Simulation summary

With r²SCAN, we obtain for the (110) facet of LaRhAl₂ (Cmcm, No. 63) (thickness t = 11.8 Å) a mean distance to the closest neighbouring atom of 2.588 Å, a separation of the film's two opposite outermost atomic planes of 10.22 Å and a min. internuclear distance of 2.497 Å.

With GGA-PBEsol, we obtain for a (110)-oriented slab of B₄CO₄ (thickness ≈ 12 Å, indices referred to the ordered cell, Se substituted for the outermost O) a mean distance to the closest neighbouring atom of 1.525 Å, a thickness t measured between outermost atomic centres of 12.70 Å and a nearest-neighbour distance from a substitution site to the rest of the slab of 1.939 Å.